Simulation summary

[r²SCAN+rVV10] Al2O3(0001) (α phase, clean surface), etch step Br2(g) → Br (on 1 Al) + Br (on 1 O) (Br2 breaking its Br-Br bond), 1.37 nm² surface cell (remark: not checked against measurements): E_ads of the reactant (negative if bound) = -0.78 eV, E(product) − E(separated reactants) = -0.62 eV
[HSE06-D3(BJ)//r²SCAN+rVV10] clean (110) facet of rutile-structured TiO2, etch step CF3I(g) → CF3 (on 1 O and 1 Ti) + I (on 1 Ti) (CF3I breaking its C-I bond), 1.15 nm² surface cell (remark: not checked against measurements; sensitive to the slab's thickness): reactant adsorption energy before reaction (negative means binding) = -0.74 eV, E(product) − E(separated reactants) = -2.12 eV
[rev-vdW-DF2//r²SCAN+rVV10] fluorinated wurtzite ZnO(10-10), with 11.9 F per nm², ligand transfer F* + HI → I* + HF, which hands I to a top Zn atom (originally bonded to 4 F and 1 O), 1.34 nm² cell (remark: not checked against measurements; the surface is metastable, as it has a lower form): reactant adsorption energy before reaction (negative means binding) = -0.29 eV, energy change of reaction, separated reactants to products after desorption = -0.78 eV, reaction energy before product desorption, relative to the separated reactants = -0.88 eV, desorption energy of the volatile product = 0.09 eV
[RPBE//r²SCAN+rVV10] stepped silicon (001)-(2×1) surface, rebonded SB edge structure, all other surface sites capped by H, reaction H2O(g) → OH* + H* (dissociative adsorption) at the two atoms of the upper terrace's last dimer (bare Si and bare Si), 4.73 nm² surface cell (remark: not checked against measurements): reactant adsorption energy (negative if bound) = -0.32 eV, energy of the product relative to the separated reactants = -2.22 eV
[rev-vdW-DF2//r²SCAN+rVV10] OH-terminated α-quartz SiO2(0001) (geminal silanols, 9.7 OH/nm²), etch step (*O)SiF3 + MeOH(g) → *OH + SiF3(OCH3)(g) (MeOH breaking the last Si-O back bond; once the site has reacted with 1 HF), 1.44 nm² surface cell (remark: not checked against measurements): E_ads of the reactant (negative if bound) = -0.58 eV, ΣE(isolated products) − ΣE(isolated reactants) = 0.21 eV, overall reaction energy at the best site identified (reactants and products both separated) = -0.05 eV, energy of the adsorbed products relative to the separated reactants = -0.10 eV
[RPBE//r²SCAN+rVV10] F-terminated Ge(111), reaction H2(g) + F* → H* + HF(g) (exchange with a surface group; the two bonds swap partners) at a surface Ge atom, 1.25 nm² surface cell (remark: not checked against measurements): reactant adsorption energy (negative if bound) = 0.01 eV, energy change on going from the separated reactants to the separated products = 0.04 eV
[rev-vdW-DF2//r²SCAN+rVV10] GaN(10-10) with Ga-NH2 and N-H surface groups, one on each top Ga and N atom, reaction N-H* + GaMe3 → N-GaMe2* + CH4 (first ligand exchange), 0.99 nm² surface cell (remark: not checked against measurements): reactant adsorption energy (negative if bound) = -0.92 eV, energy change on going from the separated reactants to the separated products = -1.15 eV, ΔE_rxn from the separated reactants to the separated products, at the most favourable site found = -1.56 eV, reaction energy ΔE, separated reactants → adsorbed products (before desorption) = -1.32 eV, desorption energy of the gas-phase product = 0.17 eV
[ωB97M-V//r²SCAN+rVV10 with a CCSD(T) cluster correction] Si0.5Ge0.5(100), with OH on each dimer's Si and H on its Ge, on alternate sides of the row, reaction O-H* + SiMe3(NMe2) → O-SiMe3* + HNMe2 (first ligand exchange), 1.22 nm² surface cell (remark: not checked against measurements; one random arrangement of the alloy): reactant adsorption energy (negative if bound) = -0.80 eV, energy change on going from the separated reactants to the separated products = -1.06 eV, reaction energy ΔE, separated reactants → adsorbed products (before desorption) = -1.40 eV, desorption energy of the gas-phase product = 0.34 eV